Compound	Space group	System	Theory	Remark	DOS near E_F (about ±0.4 eV) [states/eV per atom]
Cu3Co2Zr3	P31m, no. 157	-	rev-vdW-DF2	-	0.816
In2Ni6C	P4/mmm, no. 123	neutral N_{i} defect, 36-atom cell	vdW-DF-cx	doubtful: the cell's symmetry or starting geometry may have kept it from a lower structure	0.642